crystal  space group  case  observed  method  result
ReMoSe<sub>4</sub>  -  nanosheet, +0.8% uniaxial strain in its plane, at right angles to a shortest lattice vector  -  DFT-PBE  lattice parameter along the a axis 3.238 Å; lattice constant b 5.833 Å; mean nearest-neighbor separation 2.525 Å; vertical distance between the top and bottom atoms 3.568 Å; shortest center-to-vertex distance in the Mo coordination polyhedron 2.539 Å; maximum distance from Mo to its first-shell neighbors 2.615 Å
GeTeO<sub>4</sub>  #65  at 20 GPa  -  DFT-PBEsol  lattice parameter along the a axis 6.582 Å; lattice constant b 6.565 Å; length of lattice vector c 3.021 Å; D<sub>calc</sub> 6.721 g cm⁻³; mean nearest-neighbor separation 1.908 Å; maximum distance from Ge to its first-shell neighbors 1.920 Å
GaAlSc<sub>2</sub>O<sub>6</sub>  #148  at 15 GPa  -  DFT-PBE  lattice parameter along the a axis 5.135 Å; length of lattice vector c 12.65 Å; D<sub>calc</sub> 4.873 g cm⁻³; mean nearest-neighbor separation 1.903 Å; average distance from the Sc site to its 3 nearest neighbors 2.013 Å
CoAuAgO<sub>2</sub>  #15  -  -  PBE+U  lattice parameter along the a axis 8.264 Å; lattice constant b 9.682 Å; length of lattice vector c 5.816 Å; conventional unit cell angle β 132.3 degrees
Cr<sub>2</sub>WTi<sub>2</sub>B<sub>5</sub>  #166  -  -  DFT-PBE  lattice parameter along the a axis 3.084 Å; length of lattice vector c 37.68 Å
SnHg<sub>2</sub>Se<sub>2</sub>Te  #156  at 1.5 GPa  -  DFT-PBE  lattice parameter along the a axis 4.206 Å; length of lattice vector c 10.22 Å; D<sub>calc</sub> 8.540 g cm⁻³; mean nearest-neighbor separation 2.928 Å; average distance from the Hg site to its 6 nearest neighbors 2.957 Å
HgCdS<sub>2</sub>  #156  -  -  DFT-PBEsol  lattice parameter along the a axis 4.151 Å; length of lattice vector c 6.752 Å; D<sub>calc</sub> 6.215 g cm⁻³; mean nearest-neighbor separation 2.535 Å
Ti<sub>3</sub>HfO<sub>8</sub>  #10  -2.4% biaxial strain in the (001) plane  -  DFT-PBE  lattice parameter along the a axis 4.579 Å; lattice constant b 2.975 Å; length of lattice vector c 9.661 Å; D<sub>calc</sub> 5.679 g cm⁻³; mean nearest-neighbor separation 1.972 Å; shortest center-to-vertex distance in the Ti coordination polyhedron 1.957 Å
anatase-type zirconium(IV) oxide  -  -1% biaxial strain in the (110) plane  unstrained ZrO2 (phase not stated): density 5.73 g/cm³ (given as specific gravity)  DFT-PBEsol  lattice parameter along the a axis 4.007 Å; length of lattice vector c 10.55 Å; D<sub>calc</sub> 4.831 g cm⁻³; mean nearest-neighbor separation 2.065 Å; shortest center-to-vertex distance in the O coordination polyhedron 2.065 Å; maximum distance from O to its first-shell neighbors 2.137 Å
VNb<sub>2</sub>Ta<sub>2</sub>N<sub>5</sub>  #44  at 6 GPa  -  DFT-PBEsol  lattice parameter along the a axis 3.030 Å; lattice constant b 4.285 Å; length of lattice vector c 15.40 Å; D<sub>calc</sub> 11.11 g cm⁻³; mean nearest-neighbor separation 2.112 Å; shortest center-to-vertex distance in the V coordination polyhedron 2.006 Å
wurtzite zinc monoxide  -  +1% uniaxial strain along [0001]  unstrained ZnO (zincite, P63mc): a = 3.25, c = 5.19 Å, density 5.68 g/cm³ (from specific gravity)  DFT-PBE  lattice parameter along the a axis 3.277 Å; length of lattice vector c 5.359 Å; D<sub>calc</sub> 5.424 g cm⁻³; mean nearest-neighbor separation 2.005 Å; shortest center-to-vertex distance in the Zn coordination polyhedron 2.005 Å; maximum distance from Zn to its first-shell neighbors 2.015 Å
Cd4Hg2SeS5  P3m1  +3% biaxial strain in the (11-20) plane  -  DFT-PBEsol  lattice parameter along the a axis 4.225 Å; length of lattice vector c 20.98 Å; D<sub>calc</sub> 5.755 g cm⁻³; mean nearest-neighbor separation 2.562 Å; shortest center-to-vertex distance in the Hg coordination polyhedron 2.569 Å; maximum distance from Hg to its first-shell neighbors 2.579 Å
Al<sub>8</sub>GaInAs<sub>10</sub>  #8  +1% biaxial strain in the (100) plane  -  DFT-PBE  lattice parameter along the a axis 21.13 Å; lattice constant b 4.135 Å; length of lattice vector c 11.65 Å; D<sub>calc</sub> 3.902 g cm⁻³; mean nearest-neighbor separation 2.493 Å; shortest center-to-vertex distance in the As coordination polyhedron 2.463 Å
Pb6SSe3Te2  Pm  +3% uniaxial strain along [001]  -  DFT-PBEsol  lattice parameter along the a axis 7.498 Å; lattice constant b 4.327 Å; length of lattice vector c 11.03 Å; D<sub>calc</sub> 8.201 g cm⁻³; mean nearest-neighbor separation 3.047 Å; shortest center-to-vertex distance in the Se coordination polyhedron 3.040 Å
elemental rhodium  #225  at 5 GPa  Rh (Fm-3m) at ambient pressure: a = 3.803 Å (296 K, X-ray diffraction); Rh (cubic, Fm-3m) at ambient pressure: density 12.4 g/cm³  DFT-PBEsol  lattice parameter along the a axis 3.759 Å; D<sub>calc</sub> 12.87 g cm⁻³; mean nearest-neighbor separation 2.658 Å; shortest center-to-vertex distance in the Rh coordination polyhedron 2.658 Å; maximum distance from Rh to its first-shell neighbors 2.658 Å; volumetric change -1.608 %
NiPt<sub>3</sub>Ti<sub>4</sub>Si<sub>8</sub>  #6  -1% uniaxial strain along [001]  -  DFT-PBE  lattice parameter along the a axis 5.814 Å; lattice constant b 3.640 Å; length of lattice vector c 11.60 Å; D<sub>calc</sub> 7.188 g cm⁻³; mean nearest-neighbor separation 2.440 Å; shortest center-to-vertex distance in the Pt coordination polyhedron 2.415 Å